Computed values

Q: What does r2SCAN give for Zn substituting for Si at the (112)[1-10] symmetric tilt grain boundary in C11b MoSi2 (substituting for Si 1.1 Å from the boundary plane, one solute atom per 0.82 nm²) (remark: not checked against measurements)?
A: The segregation energy from a substitutional site in bulk MoSi2 (negative if bound) is -0.26 eV.